DFT results

We ran r2SCAN+U+rVV10 on monoclinic Br6FePt (C2/c) and found that its theoretical band gap of the monolayer is 1.58 eV and its theoretical E_g (monolayer, with SOC) is 1.58 eV.
When the point defect P_Se in cubic BiRhSe (P213) is calculated with HSE06, the (0/1−) CTL above the VBM is 0.00 eV and the (0/1−) CTL below the CBM is 0.70 eV.
When monoclinic Ge5Se4Te (C2/m) is calculated with r²SCAN, the volume per atom is 23.1 Å³ per atom.
When the point defect H_i in rhombohedral Bi2CaHfO6 (R3) (in the growth that favours it most) is calculated with r2SCAN with HSE06 band edges, the formation energy (E_F = E_g/2) is 0.70 eV.